Au3 Cu3 Ga1 [P63/m] was studied in r2SCAN meta-GGA, where its unscreened free-carrier plasma energy ħω_p equals 6.43 eV, its minimum unscreened ħω_p over polarizations equals 5.67 eV, its −ε′/ε″ (633 nm) equals 1.9, its solar absorptance α_s (opaque) equals 22 %, its visible light transmittance of a 10 nm film equals 38 % and its width of the hyperbolic frequency range equals 0.00 eV. Ag2 Au2 Ga3 [C2/m] was studied in r2SCAN meta-GGA, where its Ag 4d orbital occupancy per atom equals 9.8, its occupied Ag 4d band center relative to the Fermi level equals -4.68 eV, its Au 5d orbital occupancy per atom equals 9.6, its occupied Au 5d band center relative to the Fermi level equals -5.41 eV, its Ga 4s orbital occupancy per atom equals 1.3 and its occupied Ga 4s band center relative to the Fermi level equals -6.45 eV.